First-principles data

| Crystal | Symmetry | Case | Functional | CBM effective mass [m_e] |
|---|---|---|---|---|
| ordered CaMgSe₁.₅S₀.₅ | No. 38 | - | r2SCAN meta-GGA | 0.33 |
| KGaO2 | P-3m1 | - | r2SCAN meta-GGA | 0.34 |
| MgCd2S3 | P3m1 | +1.2% biaxial strain in the (0001) plane | GLLB-SC | 0.21 |
| FeKO₃ | No. 146 | - | r2SCAN meta-GGA | 5.69 |
| PtCsRbC₂ | No. 156 | - | DFT (PBEsol) | 0.32 |
| InSr₂KBr₆ | No. 146 | - | r2SCAN meta-GGA | 0.91 |
| Ca₂AsP₃N₈ | No. 1 | - | r2SCAN+D4 | 0.95 |
| Ba3CdO4 | Cmmm | - | PBEsol+D3 | 0.29 |